Calculated properties

compound	symmetry	system	functional	remark	energy relative to the I-4 order [meV/atom]
Ag₂InAlSe₄	Ama2	-	DFT-PBEsol	-	41.76
Ag₂GaAlS₄	Ama2	-	HSEsol	doubtful: it includes the strain energy of another functional's geometry	102.7
GaAl₂BN₄	I4̄2m	-	AM05	doubtful: it includes the strain energy of another functional's geometry	-21.94
Ag₂ZnSiSe₄	C2	ordered variant in C2	DFT-HSE06	doubtful: it includes the strain energy of another functional's geometry	100.7
Ga₄NPAs₂	Fmm2	-	GFN1-xTB (tight binding)	-	8.624
In₂GaAlN₄	I4̄2m	-	DFT-PBE	-	32.65
ZnGa₂S₄	Ama2	-	PBE+D4	-	18.21
InBiGaAlSb4	Ama2	-	r2SCAN+rVV10	doubtful: it includes the strain energy of another functional's geometry	-0.967